{"compound": "amorphous Y2Si2O7", "system": "one triplet O2 molecule, at one cell's lowest site, centred 2.44 Å from the nearest atom of the undisturbed glass, closest contact O to Y 2.51 Å, at rest", "method": "r2SCAN+rVV10", "remark": "a learned potential made the glass; the search can miss sites where the gas takes an electron or reacts", "harmonic vibrational frequency of the guest's highest mode with the glass atoms frozen [cm-1]": 1520, "harmonic vibrational frequency of the guest's 2nd highest mode with the glass atoms frozen [cm-1]": 250, "3rd highest harmonic frequency of the guest (host atoms fixed) [cm-1]": 230, "4th highest harmonic vibrational wavenumber of the guest in the rigid glass [cm-1]": 210, "5th highest harmonic vibrational wavenumber of the guest in the rigid glass [cm-1]": 170, "6th highest harmonic vibrational wavenumber of the guest in the rigid glass [cm-1]": 140}
{"compound": "MgSiO3 glass", "system": "one triplet O2 molecule, at one cell's lowest site, centred 2.73 Å from the nearest atom of the undisturbed glass, closest contact O to Mg 2.68 Å, at rest", "method": "r2SCAN+rVV10", "remark": "a learned potential made the glass; the search can miss sites where the gas takes an electron or reacts", "harmonic vibrational frequency of the guest's highest mode with the glass atoms frozen [cm-1]": 1590, "harmonic vibrational frequency of the guest's 2nd highest mode with the glass atoms frozen [cm-1]": 180, "3rd highest harmonic frequency of the guest (host atoms fixed) [cm-1]": 150, "4th highest harmonic vibrational wavenumber of the guest in the rigid glass [cm-1]": 110, "5th highest harmonic vibrational wavenumber of the guest in the rigid glass [cm-1]": 90, "6th highest harmonic vibrational wavenumber of the guest in the rigid glass [cm-1]": 70}